Calculated properties

At the r2SCAN+rVV10 level, Sc3TiO(111) (Pm-3m, cubic) shows an electron work function of 3.87 eV.
At the r2SCAN+rVV10 level, La4YTe7(20-3) (C2/m, monoclinic) shows an electron work function of 4.00 eV.
At the r2SCAN level, Hf4PdAu(001) (P4/mmm, tetragonal) shows an electron work function of 4.64 eV.
At the r2SCAN level, CaPtZn2(041) (Cmcm, orthorhombic) shows an electron work function of 3.48 eV.
According to r2SCAN, the (213) surface of Ni3Zn (I4/mmm) has an electron work function of 4.58 eV.
According to r2SCAN, LaAg3Au(10-2) (P2_1/m, monoclinic) has an electron work function of 3.61 eV.
According to r2SCAN, Pt5CdSi(111) (P4/mmm, tetragonal) has an electron work function of 4.99 eV.
At the r2SCAN level, TmTaGe(001) (P4/nmm, tetragonal) shows an electron work function of 2.34 eV.
At the r2SCAN level, Sc5TiN6(10-1) (C2/m, monoclinic) shows an electron work function of 2.55 eV.
According to r2SCAN, the (11-20) surface of LiTi3Rh4 (R-3m) has an electron work function of 4.41 eV.
At the r2SCAN level, Ti2NbZn(101) (I4/mmm, tetragonal) shows an electron work function of 3.81 eV.
According to r2SCAN, Zr5Ge3C(10-10) (P6_3/mcm, hexagonal) has an electron work function of 4.34 eV.